{"formula": "AgGaU", "sg": "P6_3/mmc, no. 194", "xc": "SevenNet-l3i5 (machine-learned potential)", "formation energy from the elements [eV atom⁻¹]": -0.04}